Simulation summary

With r2SCAN+rVV10, we obtain for a metal–ferroelectric–metal stack (Pca2_1 Hf0.5Zr0.5O2 (001) film, NbN (001) electrodes, short-circuited) (8 cation planes thick, ordered alloy, rock-salt NbN strained to fit the film, abrupt single-domain model, polarization counted from cubic fluorite, at the interface that the polarization points toward) (remark: not checked against measurements; the electrode is strained by up to 6.6%; the film became distorted at an interface) a density of atomic contacts across the interface between film-side O and electrode-side Nb of 7.6 per nm², a d_min(O_film–Nb_electrode) of 2.07 angstrom, a mean contact distance between the film's oxygen and the electrode's niobium atoms of 2.09 angstrom, a density of atomic contacts across the interface between film-side Hf and electrode-side N of 3.8 per nm², a d_min(Hf_film–N_electrode) of 2.30 angstrom and a mean contact distance between the film's hafnium and the electrode's nitrogen atoms of 2.32 angstrom.